DFT results

We ran scalar-relativistic r2SCAN on an isolated C⁰–Mn⁰ atom pair (lowest electronic state found, spin-unrestricted) and found that its S² expectation value at an internuclear distance of 1.4 Å is 3.93.
We ran r2SCAN+rVV10 with PBEsol's Born charges and ε∞ on rutile-type TiO2 with 2 Al and 2 Ta substituted on the Ti sublattice per 8-formula-unit cell (lowest arrangement found, stress-free, space group Imma, the ideal rutile cell's axes a ≤ b, single domain at 0 K and fixed strain) (remark: this method missed its lab check; undoped rutile TiO2 comes out much too soft) and found that its ⟨εs⟩ is 64.1, its static dielectric tensor component εaa is 51.4, its zero-frequency dielectric constant for E ∥ b is 51.4 and its c-axis static dielectric constant is 89.5.
We ran transition-state theory on rev-vdW-DF2//r2SCAN+rVV10 on HfCl4 adsorbed on a full inhibitor layer of ethanol (bound by EtOH → C2H5O* + ½ H2; 6.7 per nm²) on bare W(110) (1.48 nm² cell, gas at 10 Pa) (remark: not checked against measurements; with estimated vibrations) and found that its log10 θeq of the intact molecule at 250 °C, neglecting reactions is -9.8.
We ran transition-state theory on ωB97M-V//r2SCAN+rVV10 with a CCSD(T) cluster correction on the reaction AsH3(g) + H* → AsH2* + H2(g) (exchange with a surface group; the two bonds swap partners) at a surface Si atom that is rebonded to a step on H-covered Si(001)-2×1 with rebonded SB steps (4.73 nm² cell) (remark: not checked against measurements; a lower path may exist) and found that its base-10 logarithm of the rate constant (s⁻¹) at 800 °C, with the adsorbed state as the initial state is 0.4.
When TiO2 (anatase, 8 f.u.) with Ti partially replaced by 4 Al and 4 Ta (lowest arrangement found, stress-free) is calculated with DFT-PBEsol (remark: the same calculation in r2SCAN+rVV10 missed its lab check; these methods wrongly put other TiO2 phases below rutile), the relative phase energy E − E(rutile) is 0.4 meV per formula unit.
When bare, step-free C11b MoSi2(001) surface with Si as the terminating layer (cut with its top layer 1.33 Å above the next (Si) layer, primitive surface cell) is calculated with PBEsol + Boltzmann transport (remark: the same calculation in r2SCAN missed its lab check on pure metals), the diffuse scattering fraction 1 - p (0 for specular scattering) is 0.007, the thickness-normalised excess resistivity Δρ·d for one surface of a thick film is 0.39 μΩ cm nm, the diffuse fraction (1 − p) for the unrelaxed atomic positions, 0 for mirror-like reflection is 0.006 and the surface-scattering contribution to the resistivity–thickness product per surface, thick-film limit, for fully diffuse scattering (p = 0) is 58.18 μΩ cm nm.
When the Langmuir–Hinshelwood step HCOOH* + F* → HCOO* + HF* on the (110) surface of Mo precovered with 10.7 F per nm² (1.12 nm² cell) is calculated with harmonic transition-state theory on RPBE//rev-vdW-DF2 (remark: an adsorbed state may be short-lived; the layer rearranges into a higher form than its reference, and a lower one may exist; the layer has a lower arrangement that the search missed), the log10 of the backward rate constant in site⁻¹ s⁻¹ at 300 °C and unit coverages is 9.0.
When the protonolysis channel of the gas-phase TiF4 + (CH3)2NNH2 reaction leading to Ti(CH3N(CH3)NH)F3 + HF is calculated with r2SCAN-D4//ωB97X-D3(BJ) (remark: the same calculation in ωB97M-V missed its lab check on transition metals' reaction enthalpies), the molar reaction enthalpy ΔrH at T = 298 K is 40.2 kJ/mol.
We ran RPBE//rev-vdW-DF2 on CH3Cl* on Rh(211) (remark: the same calculation in rev-vdW-DF2 missed its lab check) and found that its adsorption energy E_ads (negative = bound) is -0.14 eV and its formation energy relative to CH4(g), HCl(g) and H2(g) is 0.80 eV.
When gaseous SiI(OMe)⁺ (doublet, cation of: iodo(methoxo)silicon) is calculated with ωB97X-D3(BJ), the ZPE is 1.191 eV, the lowest harmonic vibrational frequency is 58 cm^-1 and the ω_max (harmonic) is 3217 cm^-1.
When PdLiH (P4/mmm) (r2SCAN structure) is calculated with DFT-HSE06, the G/A (ballistic) across (001) is 0.448 ×10¹⁵ S/m², the G/A (ballistic) across (100) is 0.521 ×10¹⁵ S/m², the G/A (ballistic) across (110) is 0.433 ×10¹⁵ S/m², the G/A (ballistic) across (101) is 0.511 ×10¹⁵ S/m² and the G/A (ballistic) across (111) is 0.464 ×10¹⁵ S/m².
We ran r2SCAN+rVV10 on the reaction Sn-O + HF → Sn-F + H-O of one molecule with one Sn-O bond in SnO2 (amorphous) (at one 2.25 Å bond picked as typical, with the attacked Sn bonded to 6 O, and the leaving O to 3 Sn at angles of 106° and 118° to the bond, before the molecule comes) (remark: a learned potential made the glass) and found that its QTAIM charge of the attacked Sn center is 2.53 e and its partial charge (Bader) on the leaving O is -1.28 e.
We ran transition-state theory on rev-vdW-DF2//r2SCAN+rVV10 on the reaction [C2H3O2]* + HfCp(NMe2)3 → NMe2* + [C2H3O2]Hf(C5H5)(NMe2)2* (HfCp(NMe2)3 = (cyclopentadienyl)tris(dimethylamido)hafnium) at a full inhibitor layer of acetic acid (bound by AcOH + OH* → C2H3O2* + H2O; 6.7 per nm²), less one molecule per cell, on amorphous HfO2 with 6.7×10¹⁴ OH/cm² (1.19 nm² cell, gas at 10 Pa) (remark: not checked against measurements; one patch of a glass that a learned potential made; the product can fall back, so it assumes a further step that takes 1 s; with estimated vibrations) and found that its base-10 logarithm of the per-site net rate in s⁻¹ at 150 °C, assuming no competing reactions is -37.5, its base-10 logarithm of the per-site net rate in s⁻¹ at 250 °C, assuming no competing reactions is -34.2 and its base-10 logarithm of the per-site net rate in s⁻¹ at 350 °C, assuming no competing reactions is -31.9.
We ran LAK ΔSCF on r2SCAN geometries on an O atom (bonded to 3 Ti at 2.05 to 2.36 Å and 1 Hf at 2.08 Å; 2.1 Å from the defect's centre; 1.3 Å outside the electrode's outer plane that the polarization points towards) at interstitial H (2.5 Å into the orthorhombic Hf0.5Zr0.5O2 from the electrode's outer plane that the polarization points towards) in a stack of TiN(111)–orthorhombic Hf0.5Zr0.5O2–TiN(111) sandwich structure with its oxygen content raised by 5.6 atoms/nm² (remark: atoms' shifts narrowly missed their lab check; one small model of the interface; the oxide has a head-to-head domain wall; the shift's zero is unsure by a few tenths of an eV) and found that its core-level O 1s binding-energy shift (relative to the mean line 3 to 5.5 Å from the metal in the orthorhombic Hf0.5Zr0.5O2 without the defect) is -0.30 eV.
We ran ωB97M(2)//PBE0-D3(BJ) on the gas-phase reaction [CoCl2]2 → 2 CoCl2 (remark: not checked against measurements; a ground state's spin is unsure) and found that its dissociation enthalpy at 298 K is 124.8 kJ/mol.
When an O atom (bonded to 1 In, 1 Ga and 1 Zn; 3.77 Å from the defect) at an O vacancy (charge +2; the missing O was bonded to 1 In, 1 Ga and 1 Zn; nearest metals Ga at 1.9 Å, In at 2.1 Å, Zn at 2.3 Å, Zn at 3.2 Å and Zn at 3.3 Å) in amorphous In-Ga-Zn-O (In:Ga:Zn = 1:1:4) is calculated with DFT-r2SCAN (remark: not checked against measurements; a learned potential made the glass; includes a lasting rearrangement of the glass; without the cell's charged background, about 0.2 eV higher per unit of positive charge; with the core hole its sign may differ), the initial-state oxygen 1s core-electron binding energy minus its mean value in the film without defects is 0.03 eV and the ΔEB(O 1s, initial state) with respect to the same site in the defect-free cell is -0.22 eV.